PBEsol run on Li2TaNbO6 (C2) finished: highest zone-centre vibration of the computed cell = 761.2 cm⁻¹
r2SCAN run on Si₆C₄SnGe (P1) finished: density of states within about 0.4 eV of the Fermi level = 0.186 states/eV per atom